Calculated properties

compound, symmetry, case, theory, lattice parameter a [Å], b-axis lattice constant [Å], unit-cell parameter c [Å], calculated density [g cm⁻³], mean nearest-neighbour distance [Å], shortest bond length from Ag to its first coordination sphere [Å]
AgCuCd, Imma, -0.75% uniaxial strain along [001], PBEsol, 4.975, 5.544, 7.139, 9.575, 2.657, 2.579